DFT results

* Ba2YBiO6 (Fm-3m, no. 225): HSE06+D3 computed VBM–CBM gap 4.32 eV
* Al3BN4 (Cm): Meep, on r2SCAN with the gap of HSE06 metalens zone efficiency at 532 nm 30.6 %
* columbite TiO2: HSE06, on the structure from r2SCANh, of the electrons alone, at long wavelengths refractive index from the HSE06 hybrid functional 2.431, birefringence at the HSE06 level 0.199; vs lab value: TiO2 (phase not stated): refractive index 2.45 (at 4300 nm); TiO2 (rutile, P42/mnm): size of the birefringence 0.287 (at 589 nm)
* Sr3(BO3)P (P63/mmc, no. 194), (11-20) surface plane: r2SCAN+rVV10 surface energy per unit area 0.97 J/m2
* BaLu2O4 (Pnma): DFT-r2SCAN cell volume per atom 14.8 Å³/atom
* orthorhombic Sr2Ge (Pnma), wavelength: 850, thickness: 1500, diameter: 30, bias: 3, gap: HSE06, bands: hse06: a photodiode's simulation (drift-diffusion, with HSE06's gap and carriers and r2SCAN+rVV10's spectrum) bandwidth (BW) as a photodiode 6.46 GHz, QE (λ = 850 nm) 100 %, bandwidth-efficiency product 6.46 GHz, saturation current density J_sat 925.3 A/cm²
* CsLiCrO4 (F-43m, no. 216): HSE06 with independent particles constringence from HSE06 hybrid-functional bands 20.0, HSE06 high-frequency dielectric constant in the independent-particle approximation 3.11, linear absorption coefficient at a wavelength of 193 nm from HSE06 hybrid-functional bands 64.64 per μm
* Hf2TiN (P63/mmc), (10-13) surface: DFT-r2SCAN surface energy per unit area 2.01 J/m2
* HoPtGe (Pnma, no. 62): DFT-r2SCAN Fermi-surface variation of the superconducting energy gap Δ calculated with r2SCAN 55 %, ξ_clean (r²SCAN) 541 nm, λ_L (clean limit, r2SCAN) 58 nm, electron–phonon coupling constant times mean square phonon energy in r2SCAN 84 meV², α²F-weighted log-average phonon energy from r2SCAN 11.0 meV, clean-limit depairing current density 5.5 MA/cm²
* NbV2P (Cmcm, no. 63): DFT-r2SCAN computed VBM–CBM gap 0.00 eV
* BeTe (F-43m, no. 216): DFT-r2SCAN BTE-calculated LTC along the a axis at room temperature using r2SCAN 77.79 W/m·K, κ_ph(300 K) parallel to b from the Peierls–Boltzmann equation at the r²SCAN level 77.79 W/m·K, lattice contribution to the c-axis thermal conductivity at room temperature from Boltzmann transport theory at the r2SCAN level 77.79 W/m·K, κ-weighted median phonon MFP (r2SCAN, BTE, 300 K) 164.3 nm, mean κ_lat at room temperature with no phonon–isotope scattering (r2SCAN phonon BTE) 154.48 W/m·K, proportion of heat-carrying phonon scattering due to four-phonon interactions in an r2SCAN BTE calculation at room temperature 10.1 %
* NaHgF3 (R3c, no. 161): rev-vdW-DF2 density 6.16 g/cm^3, E_compound − E_competing phases 3 meV/atom